Ge₂SeTe (P2₁/m), ultrathin sheet, 2 layers / HSE06@PBE (remark: doubtful: the cells may differ in a second way, such as a distortion that only some of them made, so their differences needn't come from the stated change) / electron affinity 3.68 eV
GeSc₂Se₂Te₂ (Imm2), (100) surface plane, 8.6 Å film / rVV10 / electron affinity 4.20 eV
In₅GaSe₆, ultrathin sheet / DFT (PBEsol) (remark: doubtful) / electron affinity 4.28 eV
wurtzite ZnSe (P6₃mc), (101̄0) surface plane, 7.0 Å film / HSE06@PBE / electron affinity 3.66 eV [experiment: ZnSe (cubic, F-43m): electron affinity 4.09 eV]
gray tin (Sn), (111) surface plane, 15.1 Å film, hydrogen-capped / r2SCAN+rVV10 / electron affinity 4.46 eV
Al3PSb2 (Imm2), (100) surface, 10.5 Å film / LAK / electron affinity 4.24 eV
CaAl2PbSi (P3m1), (11-20) surface, 8.7 Å film / DFT (PBE) / electron affinity 3.50 eV
Ge₅STe₄ (Cm), (010) surface plane, 4.1 Å film / DFT (PBEsol) / electron affinity 3.94 eV
tetragonal rutile SnO₂, (001) surface plane, 6.4 Å film / revPBE / electron affinity 5.71 eV [experiment: SnO2 (P42/mnm): electron affinity 4.5 eV]
SnGe (F4̄3m), (110) surface plane, 4.3 Å film, hydrogen-capped / DFT (r2SCAN) / electron affinity 3.22 eV
SnGeSSe (R3m), (112̄0) surface plane, 6.0 Å film / DFT (r2SCAN) / electron affinity 4.14 eV
chalcopyrite MgSiAs₂ (I4̄2d), (110) surface plane, 8.4 Å film / r2SCAN+rVV10 / electron affinity 4.30 eV